Simulation summary

short-circuited SrRuO3/PbTiO3/SrRuO3 (001) capacitor with a tetragonal P4mm film and RuO2-terminated electrodes, 17 cation planes thick, ending in PbO, cubic perovskite SrRuO3 strained to fit the film, abrupt single-domain model, with La in place of all the outermost cations at its top interface, polarized away from the top interface, reached by spontaneous reversal from the opposite polarity by r²SCAN+rVV10 (remark: not checked against measurements; sensitive to spin; carriers spilled into the film in r2SCAN+rVV10, so barriers and fields reflect a pinned band edge, not the interface; a band edge is near the Fermi level in r2SCAN+rVV10, so carriers may spill into the film in the reference capacitor) => shift of the top interface's electron barrier from the stoichiometric interface's (with the stoichiometric capacitor polarized the opposite way) 0.75 eV
TiN/o-Hf0.5Zr0.5O2/TiN stack in short circuit ((001)-oriented Pca2_1 film, Ti-terminated (111) electrodes), 8 cation planes thick, ordered alloy, rock-salt TiN strained to fit the film, single domain, polarization counted from cubic fluorite, with Ga in place of all the outermost cations and 1/2 O removed for each outermost cation at its top interface, polarized toward the top interface by PBEsol on r²SCAN+rVV10 geometries (remark: not checked against measurements; an interface reacted; the reference film became distorted at an interface) => change in electron barrier height at the top interface relative to the stoichiometric interface 1.09 eV
wurtzite Al0.67Sc0.33N(0001) capacitor with short-circuited Mo(110) electrodes, 8 cation planes thick, ordered alloy with zigzag chains of the rarer cation, bcc Mo strained to fit the film, abrupt single-domain model, with Al in place of all the outermost cations at its top interface, polarized toward the top interface by PBEsol on r²SCAN+rVV10 geometries (remark: not checked against measurements) => change in electron barrier height at the top interface relative to the stoichiometric interface -0.08 eV
a shorted capacitor of polar (Pca21) ZrO2 (111) between Ru(0001) electrodes, 6 cation planes thick, hcp Ru strained to fit the film, abrupt single-domain model, polarization counted from cubic fluorite, with 1/2 O removed and 1/2 F added for each outermost cation at its top interface, polarized toward the top interface by RPBE on r²SCAN+rVV10 geometries (remark: not checked against measurements) => change in electron barrier height at the top interface relative to the stoichiometric interface -0.11 eV
a shorted capacitor of polar (Pca21) Hf0.5Zr0.5O2 (001) between Si-ended CoSi2(001) electrodes, 8 cation planes thick, ordered alloy, fluorite-type CoSi2 strained to fit the film, abrupt single-domain model, polarization counted from cubic fluorite, with 1/2 O added for each outermost cation at its top interface, polarized away from the top interface by TASK on r²SCAN+rVV10 geometries (remark: not checked against measurements; the electrode is strained by up to 5.1%) => change in electron barrier height at the top interface relative to the stoichiometric interface 1.14 eV
W/o-ZrO2/W stack in short circuit ((001)-oriented Pca2_1 film, (110)-oriented metal), 8 cation planes thick, electrodes of bcc tungsten strained to match the film, sharp single-domain model, polarization counted from cubic fluorite, 1/2 O removed and 1/2 N added for every outermost cation at the top interface, polarized toward the top interface by PBEsol on r²SCAN+rVV10 geometries (remark: not checked against measurements) => change in electron barrier height at the top interface relative to the stoichiometric interface -0.52 eV
wurtzite Al0.67Sc0.33N(0001) capacitor with short-circuited W(110) electrodes, 8 cation planes thick, ordered alloy with zigzag chains of the rarer cation, bcc W strained to fit the film, abrupt single-domain model, with 1/3 N added for each outermost cation at its top interface, polarized away from the top interface by r²SCAN+rVV10 (remark: not checked against measurements) => change in electron barrier height at the top interface relative to the stoichiometric interface 0.26 eV
metal-ferroelectric-metal stack of (001)-oriented P4mm BaTiO3 and Pt(001) electrodes at zero bias, 17 cation planes thick, ending in BaO, fcc Pt strained to fit the film, abrupt single-domain model, with La in place of all the outermost cations at its top interface, polarized away from the top interface, reached by spontaneous reversal from the opposite polarity by r²SCAN+rVV10 (remark: not checked against measurements) => shift of the top interface's electron barrier from the stoichiometric interface's (with the stoichiometric capacitor polarized the opposite way) -0.02 eV
Ru/o-Hf0.5Zr0.5O2/Ru stack in short circuit ((111)-oriented Pca2_1 film, (0001)-oriented metal), 6 cation planes thick, ordered alloy, hcp Ru strained to fit the film, abrupt single-domain model, polarization counted from cubic fluorite, with Zr in place of all the outermost cations at its top interface, polarized toward the top interface by TASK on r²SCAN+rVV10 geometries (remark: not checked against measurements) => change in electron barrier height at the top interface relative to the stoichiometric interface 0.07 eV
WZ Al0.67Sc0.33N(0001) between (0001)-oriented ruthenium plates with no voltage across them, 8 cation planes thick, ordered alloy with zigzag chains of the rarer cation, hcp Ru strained to fit the film, abrupt single-domain model, with 2/3 N added for each outermost cation at its top interface, polarized toward the top interface by LDA on r²SCAN+rVV10 geometries (remark: not checked against measurements) => change in electron barrier height at the top interface relative to the stoichiometric interface 0.34 eV
RuO2/o-Hf0.5Zr0.5O2/RuO2 stack in short circuit ((001)-oriented Pca2_1 film, O-terminated (100) electrodes), 8 cation planes thick, ordered alloy, rutile RuO2 strained to fit the film, abrupt single-domain model, polarization counted from cubic fluorite, with 1/2 O added and 1/2 H added for each outermost cation at its top interface, polarized away from the top interface by RPBE on r²SCAN+rVV10 geometries (remark: not checked against measurements; sensitive to spin; the film became distorted at an interface; sensitive to spin in the reference capacitor; the reference film became distorted at an interface) => change in electron barrier height at the top interface relative to the stoichiometric interface 0.12 eV